formula  symmetry  case  functional  remark  result
Ge  Fd-3m  ordered substitutional alloy with In occupying 1/16 of the Ge sites, electrically neutral F-43m cell of Ge15In, shear loading along [11-2] on (111), fully relaxed apart from the imposed shear  HSE06 on r2SCAN geometries  not checked against measurements; a rough estimate, from a coarse k-mesh; earlier instabilities weren't tested  theoretical shear strength estimated at the r2SCAN peak-stress strain 5.82 GPa
GaAs  F-43m  ordered substitutional alloy with Si occupying 1/8 of the As sites, electrically neutral F-43m cell of Ga8As7Si, shear loading along [11-2] on (111), fully relaxed apart from the imposed shear  HSE06 on r2SCAN geometries  not checked against measurements; a rough estimate, from a coarse k-mesh; earlier instabilities weren't tested  theoretical shear strength estimated at the r2SCAN peak-stress strain 6.67 GPa
BAs  F-43m  sheared along [1-10] on (111), cell otherwise free to relax  DFT (r2SCAN)  this method missed its lab check  ideal shear strength (ISS) taken as the first peak in true stress 22.7 GPa; ratio of ideal shear strength to shear modulus 0.185
Ni2Al3  P-3m1  D513, (11-20) plane sheared toward [0001], other stresses relaxed  DFT (r2SCAN)  this method missed its lab check; the indices depend on the axes' setting, which may be turned 180° about c from the usual one  ideal shear strength (ISS) taken as the first peak in true stress 14.4 GPa; ratio of ideal shear strength to shear modulus 0.139
LiF  Fm-3m  sheared along [1-10] on (110), cell otherwise free to relax  DFT (PBEsol)  the same calculation in r2SCAN missed its lab check; in r2SCAN an instability sets in before the peak  ideal shear strength (ISS) taken as the first peak in true stress 5.97 GPa
NiAl  Pm-3m  shear plane (110), shear direction [001], isotropic tension held at 2 GPa, remaining stresses relaxed, with the hydrostatically expanded crystal as the stress and strain reference  DFT (r2SCAN)  not checked against measurements; in r2SCAN an instability sets in before the peak  ideal shear strength (ISS) taken as the first peak in true stress 17.9 GPa; engineering shear strain at peak shear stress 24.5 %
Ru  Fm-3m  sheared along [100] on (001), cell otherwise free to relax  RPBE  the same calculation in r2SCAN missed its lab check; in r2SCAN an instability sets in before the peak  ideal shear strength (ISS) taken as the first peak in true stress 33.8 GPa
Ti2AlN  P6_3/mmc  MAX phase, shear system (10-10)[-12-10], all other stress components held at zero  DFT (PBEsol)  the same calculation in r2SCAN missed its lab check  ideal shear strength (ISS) taken as the first peak in true stress 22.0 GPa
AlN  P63mc  ordered alloy with B on 1 of 4 Al sites, wurtzite structure, neutral Al3BN4 cell of symmetry Cm, B fills whole (0001) planes, in shear on (10-10) along [-12-10], other stresses relaxed  RPBE  not checked against measurements; the cell distorts with no load, and only one orientation of that was followed; B has broken a bond, so the cell is no longer wurtzite; earlier instabilities weren't tested  ideal shear strength (ISS) taken as the first peak in true stress 11.0 GPa; engineering shear strain at peak shear stress 21 %; relative change in theoretical shear strength compared with the undoped material -38.9 %
GaSb  F-43m  sheared along [-1-12] on (111), cell otherwise free to relax  RPBE  the same calculation in r2SCAN missed its lab check  ideal shear strength (ISS) taken as the first peak in true stress 5.18 GPa